PBEsol, with HSE06's band energies predicts that Ca2PI [R-3m, #166] has a size of the Seebeck coefficient with 10¹⁸ electrons per cm³, by that model of 470 μV/K and an electrons' density-of-states mass on HSE06's bands of 1.10 mₑ.
PBEsol, with HSE06's band energies predicts that Cu2GaAlTe4 [I-4, #82] has a size of the Seebeck coefficient with 10¹⁸ electrons per cm³, by that model of 340 μV/K and an electrons' density-of-states mass on HSE06's bands of 0.44 mₑ.